Computed values

r2SCAN+rVV10 predicts that a (2 1 0) slab of orthorhombic VMnP in Pnma has a surface energy of 2.04 J/m².
r2SCAN meta-GGA gives a (01-18) slab of rhombohedral Ti3Co4Be7Si in R-3m a surface energy of 2.26 J/m².
r2SCAN+rVV10 gives the (10-10) surface of ZrNiGe in P-62m (no spin) a surface energy of 2.28 J/m².
r2SCAN meta-GGA predicts that a (0001) slab of hexagonal WNi2P4 in P-6m2 (no spin) has a surface energy of 1.01 J/m².
r2SCAN+rVV10 gives a (1 0 2) slab of tetragonal Li2CdSe2 in P4_2/nmc a surface energy of 0.42 J/m².
r2SCAN meta-GGA predicts that the (120) surface of ZnBe4Te5 in I-4 has a surface energy of 0.41 J/m².
r2SCAN+rVV10 predicts that a (1 1 -1) slab of monoclinic CuMg2InSe4 in Cm has a surface energy of 0.54 J/m².
r2SCAN meta-GGA predicts that a (01-12) slab of rhombohedral NaCa3Zr4N8 in R-3m has a surface energy of 1.02 J/m².
r2SCAN meta-GGA predicts that a (1 1 0) slab of tetragonal In14AlSb3As12 in I-4 has a surface energy of 0.67 J/m².
r2SCAN meta-GGA predicts that a (0 1 0) slab of orthorhombic UHf3C4 in Pmmm has a surface energy of 1.76 J/m².
r2SCAN meta-GGA predicts that a (1 1 2) slab of tetragonal HfZn2Al in P4/mmm has a surface energy of 1.97 J/m².
r2SCAN+rVV10 gives a (4 -5 0) slab of triclinic SiC2H4F4 in P-1 a surface energy of 0.09 J/m².
r2SCAN+rVV10 gives a (1 0 1) slab of monoclinic LiRh4In5 in C2/m a surface energy of 1.36 J/m².
r2SCAN+rVV10 gives a (2 0 1) slab of orthorhombic TlBiO3 in Pca2_1 a surface energy of 0.76 J/m².
r2SCAN meta-GGA gives a (11-20) slab of 2H-aluminum phosphide a surface energy of 0.94 J/m².
r2SCAN+rVV10 predicts that the (110) surface of AgCdBeAlS4 in I-4 has a surface energy of 0.71 J/m².